Calculations on bis(cyclopentadienyl)dimethylhafnium adsorbed on a full inhibitor layer of trimethoxy(propyl)silane (bound by Si(nPr)(OMe)3 → SiC5H13O2* + CH2O* + ½ H2; 2.0 per nm²), less one molecule per cell, on pristine W(110) (1.48 nm² cell, gas at 10 Pa) with transition-state theory on rev-vdW-DF2//r2SCAN+rVV10 (remark: not checked against measurements; the reference layer relaxed to a lower form; with estimated vibrations) yield a log10 θ<sub>eq</sub> of the intact molecule at 250 °C, neglecting reactions of -0.3.
With r²SCAN, we obtain for a free-standing (0001) slab, 0.72 nm thick, of TaN (tantalum nitride) in P-6m2 (5 atomic layers, both faces Ta-terminated, 300 K, current along [1-100]) (remark: not checked against measurements; magnetic here, unlike the bulk, perhaps spuriously; functionals differ widely on its moments; another spin state competes) a width-normalised ballistic conductance for a chemical potential shift of -0.2 eV of 8.98 G₀/nm, a width-normalised ballistic conductance for a chemical potential shift of -0.1 eV of 7.20 G₀/nm, a width-normalised ballistic conductance for a chemical potential shift of +0.1 eV of 5.32 G₀/nm and a width-normalised ballistic conductance for a chemical potential shift of +0.2 eV of 4.80 G₀/nm.
With rev-vdW-DF2//r2SCAN+rVV10, we obtain for WF<sub>6</sub> on pristine cubic (bixbyite) In<sub>2</sub>O<sub>3</sub>(111) (coverage 0.56 per nm², intact) (remark: not checked against measurements; at best metastable, as a reacted form is lower in r2SCAN+rVV10) an electronic adsorption energy ΔE<sub>ads</sub>, exothermic negative of -1.34 eV.
Calculations on the gas-phase dissociation GeCpMe3⁻ (in loosely held pieces) → GeMe3 + Cp⁻ with ωB97M-V//ωB97X-D3(BJ) (remark: not checked against measurements; the ion is at best metastable) yield a dissociation energy at 0 K of 0.44 eV.
Calculations on an O atom (bonded to 1 In, 1 Ga and 2 Zn; 3.09 Å from the defect) at an O vacancy (charge +2; the missing O was bonded to 2 In and 1 Zn; nearest metals Zn at 2.0 Å, In at 2.5 Å, In at 2.6 Å, Zn at 2.8 Å and Zn at 3.0 Å) in amorphous InGaZnO<sub>4</sub> generated with a cooling rate of 270 K/ps with r²SCAN (remark: such values missed their lab check; a learned potential made the glass; includes a lasting rearrangement of the glass) yield a ¹⁷O quadrupole coupling constant (C_Q) of 2.21 MHz and a quadrupole asymmetry parameter η of 0.80.
With LC-ωPBE-D3(BJ)/SMD//B3LYP-D4, we obtain for the aqueous cleavage of the Ge-H bond of GeH(GeH3)2-H (a cluster model of germanium) by acid hydrolysis with H3O⁺ (3 further explicit waters, etchant at 1 mol/L, direct path with no adduct) (remark: this method missed its lab check) a relative Gibbs energy of the pre-reactive complex (25 °C, separated reactants as zero) of 29.7 kJ mol⁻¹, an activation free energy ΔG‡ for Ge–H scission with Ge–O bond formation and 2 H transfers at 25 °C (referenced to infinitely separated reactants) of 145.7 kJ mol⁻¹ and a Gibbs free energy change from the separated reactants to the product complex at 25 °C of 32.6 kJ mol⁻¹.
Calculations on the reaction 2 TaI5(g) + 11 Al(CH3)3(g) → Ta2Al(s) + 10 Al(CH3)2I(g) + 13 CH3(g) with rev-vdW-DF2 (remark: this method missed its lab check, putting depositions too far uphill) yield an electronic reaction energy ΔE<sub>r</sub> of 18.59 eV, a ΔG at 200 °C with each gas at 1 bar of 10.60 eV, a ΔG at 300 °C with each gas at 1 bar of 9.16 eV and a ΔG at 400 °C with each gas at 1 bar of 7.73 eV.
With RPBE on r2SCAN geometries, we obtain for an extra Cu atom in amorphous Ru80P20 (relaxed from the largest voids, mean over sites) (remark: not checked against measurements; a learned potential made the glass; other atoms move most in some hops) an E<sub>sol</sub> at the saddle point of the easiest hop, referenced to bulk Cu of 1.79 eV.